WC predicts that AlGa6YN8 (No. 111) has a hole mass (harmonic mean over directions) of 2.056 m_e.

DFT-r2SCAN gives LaSc2In2N5 (Imm2) (remark: doubtful) a hole mass (harmonic mean over directions) of 0.544 m_e.